DFT results

trigonal MgZn2SeTe2 (P3m1, No. 156) | revPBE+D3 | lowest ω_opt(Γ) (< 0 if imaginary): 31.74 1/cm